1. monoclinic InGaAl2O6 (Cm): PBEsol lattice constant a 12.32 Å, lattice constant b 3.067 Å, lattice constant c 5.889 Å
2. tetragonal ReSTe (I-4m2), neutral S vacancy, pure-element reservoirs, 24-atom supercell: PET-OMat-S (machine-learned potential) formation energy 3.20 eV
3. TiTaSi4 (Amm2): optB86b-vdW (remark: doubtful: it includes the strain energy of another functional's geometry) formation energy -0.42 eV per atom
4. Ga3PAsSb (P3m1): PBEsol (remark: doubtful) shear modulus (Hill average) 36.74 GPa, Young's modulus (Hill average) 92.80 GPa, elastic constant C11 116.8 GPa, elastic constant C12 43.94 GPa, elastic constant C13 32.68 GPa, elastic constant C33 135.5 GPa
5. tetragonal RhCuAl4 (I422), Al-site Zn, site fraction 1/16: PBEsol density of states within about 0.4 eV of the Fermi level 0.420 states/eV per atom
6. tetragonal SrCo2As2 (I4/mmm), (101) surface, d_slab = 3.8 Å: vdW-DF-cx density of states within about 0.2 eV of the Fermi level 0.950 states/eV per atom, spin polarisation near the Fermi level -62.87 %, largest spin moment on one atom 0.857 μB
7. rhombohedral Mg2SnGeO6 (R3): PBEsol mean electron effective mass 0.32 electron masses
8. orthorhombic W2Mo (Fmmm), (010) surface, d_slab = 4.5 Å: PBE density of states within about 0.2 eV of the Fermi level 0.989 states/eV per atom